First-principles data

Ti3Cu4Al2 [P-3m1] was studied in DFT (r2SCAN), where its formation energy equals -0.29 eV/atom.